Calculated properties

MoO2Cl2 adsorbed on bare 4H-SiC(11-20), coverage 0.93 per nm², intact by r2SCAN+rVV10 (remark: partly dissociated, with a bond stretched by over 18%) → net Bader charge on the adsorbate -1.54 e, vacuum level shift on adsorption -0.08 eV, magnitude of the adsorbate's Hirshfeld spin moment 0.94 μB
OH adsorbed on GaAs(100)-(2×2), ending in As-S pairs, coverage 0.78 per nm², intact by r2SCAN+rVV10 (remark: a self-trapped state could be lower; the gap nearly closes, so it's sensitive to the cell and method; a bond of the surface opens) → net Bader charge on the adsorbate -0.60 e, vacuum level shift on adsorption 0.15 eV, magnitude of the adsorbate's Hirshfeld spin moment 0.00 μB
CH3CH(CH2)O adsorbed on Si/Ti-terminated Ti5Si3(0001) by rev-vdW-DF2 (remark: the program warned about an electronic state; some starts fell apart, so it may be short-lived) → net Bader charge on the adsorbate -1.30 e, work function change on adsorption (one adsorbate per 1.44 nm²) -0.61 eV, highest harmonic wavenumber of the adsorbate 3027 cm-1
NH2 adsorbed on bare InAs(110), coverage 0.64 per nm², intact by r2SCAN+rVV10 → net Bader charge on the adsorbate -0.53 e, vacuum level shift on adsorption -0.22 eV, magnitude of the adsorbate's Hirshfeld spin moment 0.00 μB
HCO* on Ir(111) bearing 2.5 pre-adsorbed N,N′-dimethylacetamidinate (Me-amd) ligands per nm², 1.61 nm² cell, Me-amd: N,N'-dimethylacetamidinate by rev-vdW-DF2 → net Bader charge on the adsorbate -0.38 e, work function change on adsorption -0.03 eV, highest harmonic wavenumber of the adsorbate 2807 cm-1
HNEt2 adsorbed on bare monoclinic HfO2(-111), coverage 0.76 per nm², intact by r2SCAN+rVV10 → net Bader charge on the adsorbate 0.08 e, vacuum level shift on adsorption -0.83 eV
BCl3 on the clean rutile GeO2(110) surface, coverage 0.93 per nm², intact by r2SCAN+rVV10 (remark: at best metastable, as a reacted form is lower in r2SCAN+rVV10) → net Bader charge on the adsorbate 0.09 e, vacuum level shift on adsorption -0.67 eV
SiHCl2 adsorbed on Ni-terminated δ-Ni2Si(100) (axes b < a < c) precovered with 13.4 Si per nm², 1.05 nm² cell by rev-vdW-DF2 (remark: the surface itself rearranges) → net Bader charge on the adsorbate -0.15 e, work function change on adsorption 0.07 eV, highest harmonic wavenumber of the adsorbate 2159 cm-1